{"formula": "Heusler InMnPd2", "case": "pressure: 2.5 GPa", "xc": "hybrid DFT (HSE06)", "lowest optical phonon at the zone centre (negative if imaginary) [cm⁻¹]": 114.1}